Calculated properties

HSE gives the (110) surface plane of manganese aluminum (MnAl) in Pm-3m (14.4 Å thick film) a work function of 4.3 eV.
SG4 predicts that the (110) surface plane of Ti<sub>6</sub>C<sub>3</sub>N<sub>2</sub> in C2/m (8.7 Å thick film) has a work function of 2.7 eV.
HSE gives the (010) surface plane of AgPt<sub>2</sub>Ru<sub>3</sub> in Cm (8.1 Å thick film) a work function of 4.6 eV.
r²SCAN predicts that the (100) surface of TiPd7 in I4/mmm (5.8 Å film) has a work function of 4.7 eV.
mBEEF predicts that the (001) surface plane of Hf<sub>4</sub>NO in P2<sub>1</sub>/c (14.0 Å thick film) has a work function of 3.8 eV.
GGA-PBEsol predicts that the (110) surface plane of Ag<sub>2</sub>Au<sub>3</sub> in I4/mmm (6.1 Å thick film) has a work function of 4.9 eV.
PBEsol+SOC gives iodine on the chlorine site (I<sub>Cl</sub>) in a sheet of OsO<sub>2</sub>Cl<sub>2</sub> (1 out of 8) (remark: doubtful) a work function of 6.9 eV.
PBEsol+D3 predicts that a (010) film of Al2BAs3 (about 11 Å thick (on the ordered crystal's own axes), with Sb for the outermost As) has a work function of 3.9 eV.
r2SCAN+SOC predicts that a freestanding sheet of SnWS<sub>2</sub>Se<sub>2</sub> in Cm (thickness of 2 layers) (remark: doubtful) has a work function of 5.9 eV.
SOGGA predicts that the (11-20) surface of AgCuZn2 in R-3m (6.9 Å film) has a work function of 4.3 eV.
rev-vdW-DF2 predicts that a 2D form of HfMoSn3Se10 in Cm (1 layer thick) has a work function of 5.7 eV.
r²SCAN predicts that the (0001) surface of PdAg3 in P63/mmc (11.6 Å film) (remark: doubtful) has a work function of 4.6 eV.